Sr2ZnGa2 (C2/m)
functional: r²SCAN
Ga–Ga nearest-neighbor distance: 2.53 Å
d_NN(Zn–Ga): 2.66 Å
d_NN(Sr–Zn): 3.21 Å
d_NN(Sr–Ga): 3.23 Å

hexagonal CsUSe2 (P6_3/mmc)
functional: r2SCAN+rVV10
formation enthalpy: -1.63 eV/atom

triclinic MgGaAlTeSe3 (P1)
functional: r2SCAN+rVV10
hull distance: 37 meV atom⁻¹
energy of cohesion: 3.67 eV/atom
ρ_calc: 4.30 g cm⁻³
ΔE_f with SOC: -0.921 eV/atom

hexagonal BiZr4N2S (P-6m2)
functional: r²SCAN
Bi-6s N(E_F) per eV per Bi atom: 0.007
Bi-6p N(E_F) per eV per Bi atom: 0.36
Zr-4d N(E_F) per eV per Zr atom: 0.71
N-2p N(E_F) per eV per N atom: 0.061
S-3p N(E_F) per eV per S atom: 0.059